Computed values

* HgTa3 [Pm-3n, cubic]: r²SCAN electronic DOS in a window of about ±0.2 eV centered on the Fermi energy 1.523 states/eV per atom
* Al6AsPS4 [C2/m]: r²SCAN E_form -0.57 eV/atom
* ordered CdS0.125Se0.875 [P3m1, trigonal]: r²SCAN cell volume per atom 28.4 Å³/atom
* ZnBaOSe [P63mc, hexagonal]: PBEsol+U orientationally averaged effective hole mass (harmonic average) 0.425 m₀
* TeSe2 [C2, monoclinic], -1% uniaxial strain along [010]: rVV10 (remark: doubtful: it relaxed to a cell whose proportions differ from the given one's by over 8%) E_strain 0.234 meV/atom, uniaxial stress (tension positive) -0.232 GPa
* Ba3Mg2As4 [C2/m], at 4.5 GPa: r²SCAN maximum first-shell bond length around barium 3.542 angstrom, dilatation ΔV/V -8.407 %
* TeAsCl [P63mc, hexagonal], +1.2% uniaxial strain along [1-100]: rVV10 cell volume per atom 27.8 Å³/atom
* RhW3 [Immm, orthorhombic], on the lattice of W3Ag: PBEsol electronic DOS in a window of about ±0.2 eV centered on the Fermi energy 0.955 states/eV per atom, mean magnitude of the group velocity on the Fermi surface 3.432 10⁵ m/s, direction-averaged ωp 5.081 eV, ρ0λ averaged over transport directions 8.437 10⁻¹⁶ Ω m²
* Ag2ZnSiSSe3 [Cm], -0.8% biaxial strain in the (100) plane: HSE06 (remark: without LO-TO splitting) highest-frequency Γ mode without LO–TO splitting 481 cm⁻¹
* ordered Sr0.5Ca0.5LaPd2As2 [C2/m, monoclinic]: HSE06 calculated Eg 0.00 eV
* ordered Mg0.2Cd0.8Se [R3m, rhombohedral]: HSE06 calculated Eg 1.76 eV
* CuAuPt2 [P4/mmm, tetragonal]: MACE-MPA-0 (machine-learned potential) shear modulus (VRH average) 47.88 GPa, VRH-averaged elastic modulus E 131.7 GPa, second-order elastic constant C11 265.3 GPa, second-order elastic constant C12 101.1 GPa, second-order elastic constant C13 160.8 GPa, second-order elastic constant C33 200.5 GPa